With rev-vdW-DF2, we obtain for GeO (Cmc21) a direction-averaged hole mass m_h (harmonic mean) of 1.160 m₀.
With revTPSS, we obtain for Pb2CaMoO6 (Fm-3m) (remark: doubtful) a direction-averaged hole mass m_h (harmonic mean) of 1.887 m₀.
Calculations on SrPbTiSnO6 (R3m) (+1.5% uniaxial strain along [0001], other dimensions held) with PBE (remark: doubtful) yield a direction-averaged hole mass m_h (harmonic mean) of 1.375 m₀.
Calculations on ZrTi3O8 (Cm) (-3% biaxial strain in the (100) plane) with revPBE (remark: doubtful) yield a direction-averaged hole mass m_h (harmonic mean) of 3.930 m₀.